We ran HSE06 on Cu1 Nb8 Rh7 (Fmmm) (dopants close together) (remark: doubtful: it includes the strain energy of another functional's geometry) and found that its E<sub>int</sub> of the pair (< 0 for attraction) is 0.040 eV. When Al12 Ga1 Hf8 Zn11 (Fmmm) is calculated with HSE06 (remark: doubtful: the average over energy may be far from the value at the Fermi level itself, and can even change the other way), the electronic density of states near the Fermi level (within about 0.4 eV) is 0.234 states/eV per atom.